Simulation summary

| Crystal | Case | Functional | Remark | Solution energy (corundum and H2O consumed, monoclinic HfO2 formed) [eV per Al] |
|---|---|---|---|---|
| slab model of the orthorhombic Pca21 HfO2 (001) surface (free-standing, 6 cation layers) | polar axis c, 1×2 cell, with 2 × (OH⁻ added on the positive face and H⁺ added on the negative face), doped with 1 Al for Hf and 1 interstitial H per 52 Å² cell, dopants in the middle layers | LDA on r²SCAN+rVV10 geometries | not checked against measurements | 0.411 |